Simulation summary

Compound & Space group & Theory & Plasma frequency [eV] & Rms Fermi velocity [×10⁵ m/s] & Resistivity times mean free path [×10⁻¹⁶ Ω m²] & Lowest plasma frequency [eV] & Highest plasma frequency [eV] & Resistivity times mean free path along best axis [×10⁻¹⁶ Ω m²] \\
\hline
In$_{3}$Ag$_{2}$La$_{2}$ & Cmcm & DFT (r2SCAN) & 2.61 & 2.85 & 23.0 & 2.24 & 3.03 & 18.5 \\